With vdW-DF3-opt1, we obtain for CoPt2Al4 [R-3m, No. 166] ((0001) plane strained biaxially by +2.4%) an average volume per atom of 15 Å^3/atom.

With r2SCAN+D3(BJ), we obtain for Mg2V2IBr7 [Cm, No. 8] (remark: not the ground state) an average volume per atom of 27 Å^3/atom.